DFT results

With LAK on r2SCAN geometries, we obtain for an In atom (bonded to 4 O; 3.47 Å from the defect) at an O vacancy holding one H (charge +1; as H on metal; the missing O was bonded to 1 In, 1 Ga and 1 Zn; nearest metals Zn at 1.9 Å, In at 2.1 Å, Ga at 2.7 Å, Zn at 3.4 Å and Zn at 3.4 Å) in low-density amorphous structure of InGaZnO4 at 5.53 grams per cubic centimetre (remark: such values missed their lab check, which had only other elements; a learned potential made the glass; includes a lasting rearrangement of the glass) a ¹¹⁵In NQCC (C_Q) of 287 MHz.